Computed values

Formula & Space group & System & Functional & Remark & Result \\
\hline
orthorhombic PtSi & - & ε_[100] = -1%, uniaxial & DFT-PBEsol & - & DOS near EF (about ±0.2 eV) 0.230 states/eV per atom; energy relative to the unstrained structure 1.109 meV per atom; σ (uniaxial, tension positive) -2.148 GPa \\
TaSnSe4 & P2/m & on the lattice of TaPtSe4 & r²SCAN+D3(BJ) & - & DOS near EF (about ±0.2 eV) 0.382 states/eV per atom \\
MoGeSi & I4mm & +4.5% [110] uniaxial strain, lateral dimensions fixed & DFT-PBEsol & doubtful & DOS near EF (about ±0.2 eV) 0.140 states/eV per atom \\
Ba2ZrNbO6 & Fm-3m & - & DFT-r2SCAN & - & DOS near EF (about ±0.2 eV) 0.220 states/eV per atom; E − E(P4/mmm) -1.76 meV per atom \\
Sc2YN3 & P-3m1 & - & TPSS & - & DOS near EF (about ±0.2 eV) 0.022 states/eV per atom \\
TiNbNi4Al2 & R-3m & - & DFT-r2SCAN & - & DOS near EF (about ±0.2 eV) 0.799 states/eV per atom \\
CuO & P42/mmc & +3% (001) biaxial strain, out-of-plane dimension fixed & DFT-PBE & - & DOS near EF (about ±0.2 eV) 0.564 states/eV per atom; average electron speed at the Fermi level 2.944 10⁵ m/s; energy relative to the unstrained structure 13.83 meV per atom; mean in-plane stress (negative in compression) 7.317 GPa \\
Ca2N & R-3m & lattice fixed to that of Sr2N & DFT (LDA) & - & DOS near EF (about ±0.2 eV) 0.273 states/eV per atom; average electron speed at the Fermi level 5.205 10⁵ m/s \\